Computed values

Calculations on Hf2Ti3Si4 [P21/c] with r²SCAN yield an E<sub>f</sub> of -0.9 eV atom⁻¹.

Calculations on KGe3Te4 [Cmmm] with r2SCAN+rVV10 yield an E<sub>f</sub> of -0.2 eV atom⁻¹.

Calculations on Al1 La1 Mg1 Pd2 [P4/nmm, no. 129] with r²SCAN yield an E<sub>f</sub> of -0.8 eV atom⁻¹.

Calculations on Au1 Se16 W7 [Cm, no. 8] with r2SCAN+rVV10 yield an E<sub>f</sub> of -0.4 eV atom⁻¹.

With r2SCAN+rVV10, we obtain for maldonite (Au<sub>2</sub>Bi) an E<sub>f</sub> of 0.0 eV atom⁻¹.

Calculations on Ga1 Ge2 Li5 O8 [Cc, no. 9] with r²SCAN yield an E<sub>f</sub> of -2.2 eV atom⁻¹.

With r2SCAN+U, we obtain for kagome-staircase Mn<sub>3</sub>V<sub>2</sub>O<sub>8</sub> an E<sub>f</sub> of -2.3 eV atom⁻¹.

Calculations on Al1 N1 Zr2 [P6<sub>3</sub>/mmc, no. 194] with GGA-PBEsol yield an E<sub>f</sub> of -1.2 eV atom⁻¹.

With r²SCAN, we obtain for Ba1 Ga2 Ge1 S6 [P3, no. 143] an E<sub>f</sub> of -1.1 eV atom⁻¹.

With r²SCAN, we obtain for Dy2 Ge3 Pd2 [Cmcm, no. 63] an E<sub>f</sub> of -0.9 eV atom⁻¹.

Calculations on As1 Cd1 Cl1 O2 [P2<sub>1</sub>/m, no. 11] with r2SCAN+rVV10 yield an E<sub>f</sub> of -1.4 eV atom⁻¹.

Calculations on C1 Ge3 Y5 [P6<sub>3</sub>/mcm, no. 193] with r2SCAN+rVV10 yield an E<sub>f</sub> of -0.9 eV atom⁻¹.

Calculations on Dy3Sc2S7 [C2/m] with r²SCAN yield an E<sub>f</sub> of -2.3 eV atom⁻¹.

Calculations on N5 U1 Zr4 [I4/m, no. 87] with r²SCAN yield an E<sub>f</sub> of -1.9 eV atom⁻¹.

Calculations on Ge1 Sc4 Te4 [R-3m, no. 166] with r²SCAN yield an E<sub>f</sub> of -1.3 eV atom⁻¹.

Calculations on Al1 Na3 P2 [Ibam, no. 72] with HSE06 yield an E<sub>f</sub> of -0.6 eV atom⁻¹.

Calculations on Mn1 P4 [C2/c, no. 15] with r²SCAN yield an E<sub>f</sub> of -0.3 eV atom⁻¹.

With r²SCAN, we obtain for Co13 Nd2 Ru4 [R3m, no. 160] an E<sub>f</sub> of 0.1 eV atom⁻¹.

With r²SCAN, we obtain for As2 K3 Te4 [P2<sub>1</sub>/c, no. 14] an E<sub>f</sub> of -0.7 eV atom⁻¹.

Calculations on Co11 Sm1 Ti1 [Imm2, no. 44] with r²SCAN yield an E<sub>f</sub> of -0.1 eV atom⁻¹.

With r²SCAN, we obtain for In1 La2 O2 [I4/mmm, no. 139] an E<sub>f</sub> of -2.6 eV atom⁻¹.

With r²SCAN, we obtain for YCoAsO [P4/nmm] an E<sub>f</sub> of -2.0 eV atom⁻¹.

With r2SCAN+rVV10, we obtain for Cu1 Ga1 Hg2 Te4 [I-42m, no. 121] an E<sub>f</sub> of -0.2 eV atom⁻¹.

With r²SCAN, we obtain for Y3ZnN [Pm-3m] an E<sub>f</sub> of -0.9 eV atom⁻¹.

Calculations on Ba1 Lu2 Te4 [Pnma, no. 62] with r2SCAN+rVV10 yield an E<sub>f</sub> of -1.8 eV atom⁻¹.

Calculations on F7 O5 V4 [P1, no. 1] with r2SCAN+rVV10 yield an E<sub>f</sub> of -3.0 eV atom⁻¹.

With r²SCAN, we obtain for Bi2 Ca1 Mg2 [P-3m1, no. 164] an E<sub>f</sub> of -0.7 eV atom⁻¹.

With r²SCAN, we obtain for thortveitite-type In<sub>2</sub>Ge<sub>2</sub>O<sub>7</sub> an E<sub>f</sub> of -1.8 eV atom⁻¹.

With r2SCAN+rVV10, we obtain for ordered SnSe<sub>0.5</sub>S<sub>0.5</sub> [Pmc2<sub>1</sub>, no. 26] an E<sub>f</sub> of -0.5 eV atom⁻¹.

With r²SCAN, we obtain for Fe7 In1 N2 [Fm-3m, no. 225] an E<sub>f</sub> of 0.0 eV atom⁻¹.

Calculations on Bi2 Mg1 O6 Sn1 [R3, no. 146] with r²SCAN yield an E<sub>f</sub> of -1.8 eV atom⁻¹.

Calculations on Au3 Ge5 Sr2 [Ibam, no. 72] with r²SCAN yield an E<sub>f</sub> of -0.5 eV atom⁻¹.